Computed values

compound & system & functional & result \\
\hline
the transition state of the gas-phase ligand exchange W(CH3)3Cl3 + Al(CH3)3 → W(CH3)4Cl2 + Al(CH3)2Cl & singlet path & ωB97X-D3(BJ) & d(W–Cl) of the breaking bond 2.46 Å; MBO(W–Cl) for the breaking bond 0.67; d(Al–C) of the breaking bond 1.99 Å; MBO(Al–C) for the breaking bond 0.89; bond-forming W···C distance 3.23 Å; forming-bond W-C Mayer BO 0.20 \\
intermediate along the protonolysis pathway W(NH2)3Cl2(g) + NH3(g) → W(NH2)4Cl(g) + HCl(g) & doublet, whose only reacting bonds are the old H-N and the new W-N, off the path & ωB97X-D3(BJ) & W–Cl distance (bond broken in the reaction) 3.70 Å; MBO of the W–Cl bond that breaks in the reaction 0.14; H–N distance (bond broken in the reaction) 1.05 Å; MBO of the H–N bond that breaks in the reaction 0.88; W-N bond distance (bond that forms during the reaction) 2.26 Å; Mayer bond order of the W–N bond formed in the reaction 0.49 \\